First-principles data

With HSE06 ΔSCF on r2SCAN geometries, we obtain for a nearest-neighbor Cu_i–La_Hf pair in monoclinic HfO2 (charge -2, atom: Hf with 7 O at 2.12 to 2.29 Å and 1 Cu at 2.58 Å, 2.6 Å from the defect) (remark: such values missed their lab check, which had only other elements; the frozen core may make Hf's shifts 10 to 20% too large) a ΔBE(Hf 4f) vs. defect-free bulk of -1.40 eV.
Calculations on a Hf atom (bonded to 6 O at 2.01 to 2.18 Å; 2.2 Å from the defect's centre; 6.0 Å into the amorphous HfO2 from the interface) at an O vacancy (charge +2; 6.4 Å into the amorphous HfO2 from the interface) in a stack of amorphous HfO2 on monolayer WSe2 with HSE06 ΔSCF on HSE06+D3(BJ) geometries (remark: atoms' shifts narrowly missed their lab check; one small model of the interface; includes a wider rearrangement of the stack; an unsure alignment; atoms move off their sites; the defect has rebonded away from its first site; the frozen core made Hf's shifts 21% too large in test molecules) yield a Hf 4f core-level shift relative to the same atom in the defect-free structure of 0.41 eV.